Computed values

crystal  symmetry  case  functional  remark  result
orthorhombic AlGa2N4Sc  Pmm2  -  optB88-vdW  doubtful: it includes the strain energy of another functional's geometry  formation enthalpy -1.13 eV per atom
hexagonal CoGeV  P63/mmc  (0001) plane strained biaxially by -2.4%  r2SCAN meta-GGA  doubtful: the average over energy may be far from the value at the Fermi level itself, and can even change the other way  electronic density of states near the Fermi level (within about 0.2 eV) 0.942 states/eV per atom
orthorhombic AgCuFr2O4  Amm2  uniaxial strain ∥ [100]: +3%, transverse dimensions constant  DFT (PBEsol)  -  calculated energy gap 0.93 eV
cubic NNi3Sn  Pm-3m  (111) plane strained biaxially by -1.5%  MACE-MPA-0 (machine-learned potential)  without LO-TO splitting  highest Γ-point phonon frequency 429 1/cm
tetragonal CuNi2W  I-4m2  in the WPtNi2 lattice  MACE-MPA-0 (machine-learned potential)  -  lowest q = 0 optical phonon frequency ν_opt (minus sign if imaginary) 91.46 1/cm
orthorhombic BiF5N2  Immm  applied [010]–[100] shear of +2.4%  HSEsol  -  calculated energy gap 4.37 eV
W4SSe7  P3m1  -  HSE06 hybrid DFT  -  calculated energy gap 0.00 eV
orthorhombic B4VW2  Immm  -  r2SCAN meta-GGA  without LO-TO splitting  highest Γ-point phonon frequency 913 1/cm
A15 Mo3Si  Pm-3n  -  PET-OMAD-S (machine-learned potential)  -  bulk modulus K 248 GPa
cubic AgCaInY  F-43m  -  HSE06 hybrid DFT  -  calculated energy gap 0.00 eV
orthorhombic BGa2In2N5  Imm2  -  r2SCAN meta-GGA  -  calculated lowest direct band-gap energy E_dir 1.023 eV
monoclinic AgAl3CuIr  P2/m  -  r2SCAN meta-GGA  -  formation enthalpy -0.31 eV per atom